r2SCAN predicts that Cu6La6O17 in C2/m, #12 has a N(EF) of 0.14 per eV per atom.
r2SCAN+rVV10 predicts that Pt2Ba3Sb4 in C2/m, #12 has a N(EF) of 0.27 per eV per atom.
r2SCAN+rVV10 gives HfYCa2Sb4 in P2/m, #10 a N(EF) of 0.29 per eV per atom.
r2SCAN+rVV10 predicts that ZnPdBaSb2 in P4/nmm, #129 has a N(EF) of 0.27 per eV per atom.
r2SCAN predicts that PdNi2 in Fd-3m, #227 has a N(EF) of 1.39 per eV per atom.
r2SCAN+rVV10 predicts that Sn2SbTe4 in Cmmm, #65 has a N(EF) of 0.54 per eV per atom.
r2SCAN predicts that Zr2NiAl5 in Pbam has a N(EF) of 0.33 per eV per atom.
r2SCAN predicts that SnZn3Au4Sr2 in P-4m2, #115 has a N(EF) of 0.35 per eV per atom.
r2SCAN predicts that Ag5YbBa2S6 in C2/m, #12 has a N(EF) of 0.42 per eV per atom.
r2SCAN+rVV10 gives PtLa2Se in P63/mmc, #194 a N(EF) of 0.29 per eV per atom.
r2SCAN+rVV10 predicts that AgCa2Sb2 in C2/m, #12 has a N(EF) of 0.084 per eV per atom.
r2SCAN gives Ti2Ge in P4/nmm, #129 a N(EF) of 0.66 per eV per atom.
r2SCAN predicts that ZnSr2Si in Amm2, #38 has a N(EF) of 0.37 per eV per atom.
r2SCAN+rVV10 predicts that In2TeCl in Pmmn has a N(EF) of 0.23 per eV per atom.
r2SCAN gives In3IrY3Ge2 in P-62m, #189 a N(EF) of 0.23 per eV per atom.
r2SCAN predicts that Sn5Sc3 in Fddd, #70 has a N(EF) of 0.45 per eV per atom.